First-principles data

WC gives ordered SrZr<sub>0.5</sub>Ti<sub>0.5</sub>O<sub>3</sub> (Fm-3m, No. 225) (remark: doubtful: it includes the strain energy of another functional's geometry) a formation energy per atom of -3.29 eV atom⁻¹.